Within SevenNet-l3i5 (machine-learned potential), W3P2N (P-62c) is found to have a bulk modulus of 298 GPa.
Within HSE06 hybrid DFT, the (110) surface plane of Zr2NbBi (P4/mmm) (7.8 Å film) (remark: doubtful: it includes the strain energy of another functional's geometry) is found to have a surface energy of 1.42 J/m².
Pd5PtB4 (C2) was studied in r2SCAN meta-GGA, where its density of states within about 0.4 eV of the Fermi level equals 0.151 states/eV per atom, its shear modulus (Hill average) equals 63.23 GPa, its Young's modulus (Hill average) equals 171.1 GPa, its energy of mixing from Pt3B2 and Pd3B2 in the R-3c structure equals -12.91 meV/atom, its Poisson's ratio (Hill average) equals 0.353 and its longitudinal speed of sound in a polycrystal equals 5.124 km/s.
Within DFT (PBEsol), the (11-20) surface plane of Zr2Pd3NiAl2 (P3m1) (6.3 Å film) is found to have a surface energy of 1.98 J/m².